formula, symmetry, method, bulk modulus K [GPa]
BaSrBi5Sb, P4/mmm, MACE-MPA-0 (machine-learned potential), 43
InGaSb2, P3m1, LDA, 50
Pb2MoWO8, I-4, PBE, 67
Sc7ZrN8, Fm-3m, MACE-MPA-0 (machine-learned potential), 202